DFT results

formula; system; theory; remark; log₁₀ of the uptake selectivity ratio, TiN(100) over SiO2, at 250 °C; log₁₀ of the uptake selectivity ratio, TiN(100) over SiO2, at 350 °C
bare TiN(100) versus amorphous SiO2 with 4.1 OH per nm²; "initial uptake of (2,4-dimethylpentadienyl)(ethylcyclopentadienyl)ruthenium after the inhibitor ethanol (100 Pa; a layer with a one-molecule gap in each cell wherever it stays), precursor gas at 10 Pa"; transition-state theory on rev-vdW-DF2//r2SCAN+rVV10 (no better than guessing on published processes); "this method missed its lab check on sticking probabilities; first steps on ideal surfaces, not a film's selectivity; one patch of a glass that a learned potential made; the slab has a lower form; this approach missed its lab check on selectivity; uptake on SiO2 is rough; uptake on TiN(100) is rough"; -35.9; -31.2